compound & case & theory & remark & result \\
\hline
[Cu(C$_{2}$H$_{3}$N$_{3}$)(H$_{2}$O)$_{2}$]⁺ dissolved in water & T-shaped, singlet, ligand bound by 1 ring N, protonated at ring N; ligand, in any protonation state: 1,2,4-triazole & B3LYP-D4/C-PCM with 12 explicit outer waters & a structure keeps a stray imaginary mode & average Cu–N(ring) bond length 1.904 Å; Cu–water bond distance (avg.) 2.152 Å; hydrogen-bond number N$_{HB}$ (donor: solute, acceptor: outer waters) 5; total number of HBs accepted from the outer solvating waters 2 \\
zincblende Si$_{0.5}$Ge$_{0.5}$ & complex of a Ge vacancy defect and a Si vacancy defect, an ordered alloy, charge -2, spin 1, about Cs symmetry, nucleus: Ge with 3 Si at 2.41 to 2.44 Å, 3.41 Å from the atom with the most spin & HSE06 hybrid DFT & - & N↑ − N↓ in the atom's Voronoi cell 0.263 electrons; integrated s spin density inside the atomic PAW sphere 0.063 electrons; p-orbital spin population in the atom's PAW sphere 0.100 electrons; atomic d spin population ρ$_{d}$ (PAW sphere) 0.002 electrons \\
non-crystalline HfO$_{2}$ with 6.7 surface OH groups per square nanometer & tricarbonyl(2,3-dimethylbutadiene)ruthenium adsorbed, A = 1.19 nm², P = 10 Pa & transition-state theory on rev-vdW-DF2//r²SCAN+rVV10 & not checked against measurements; one patch of a glass that a learned potential made & lg θ$_{eq}$ for molecular adsorption at 250 °C, with no reactions considered -6.9 \\
amorphous SiO2 with 4.1 OH per nm² & reaction O-H* + ZrCp(NMe2)3 → O-Zr(NMe2)3* + CpH (ZrCp(NMe2)3 = (cyclopentadienyl)tris(dimethylamido)zirconium), 1.45 nm² cell, gas at 10 Pa & transition-state theory on ωB97M-V//r²SCAN+rVV10 & r2SCAN+rVV10 missed its lab check on sticking probabilities; a lower path may exist; one patch of a glass that a learned potential made; the saddle may be that of another motion; the slab has a lower form; with estimated vibrations & log10 of the forward rate constant from the adsorbed state (s⁻¹) at 250 °C -1.3 \\